First-principles data

4H-SiC [P63mc], Sr on C's site, on the 2a site with 4 Si neighbours at a mean 1.89 Å by hybrid DFT (HSE06) (remark: a lower state may be missing; the host's gap may be too narrow) -> (3+/2+) thermodynamic transition level above the valence band edge 1.54 eV, (3+/2+) thermodynamic transition level below the conduction band edge 1.60 eV, (2+/+) thermodynamic transition level above the valence band edge 1.96 eV, (2+/+) thermodynamic transition level below the conduction band edge 1.18 eV, (+/-) thermodynamic transition level above the valence band edge 2.67 eV, (+/-) thermodynamic transition level below the conduction band edge 0.47 eV